Calculated properties

Task: estimate the HSE06 hybrid DFT result for the SrLa₄(110) surface (I4/mmm) (7.8 Å thick film).
Answer: computed band gap 0.00 eV

Q: What does r2SCAN meta-GGA give for Ca3ZnAl3Sn2 (P-62m)?
A: The computed band gap is 0.00 eV.

Task: estimate the HSE12s result for CdGa₄P₄S (Cm).
Answer: computed band gap 2.38 eV

Task: estimate the r2SCAN+SOC result for the (001) surface of PtAgO2 (P2/m) (14.0 Å film).
Answer: computed band gap 0.00 eV

Task: estimate the r2SCAN meta-GGA result for the Mg₄IrPtIn₂(11-20) surface (P-6m2) (9.2 Å thick film).
Answer: computed band gap 0.00 eV

Task: estimate the HSE06 hybrid DFT result for PtCu₃Zn (C2/m).
Answer: computed band gap 0.00 eV

Q: What does r2SCAN meta-GGA give for the (10-10) surface of PdAuIn2 (P-3m1) (7.3 Å film)?
A: The computed band gap is 0.00 eV.

Q: What does PBEsol+D3 give for the MgCu₂GeSe₄(100) surface (I-42m) (11.4 Å thick film)?
A: The computed band gap is 0.78 eV.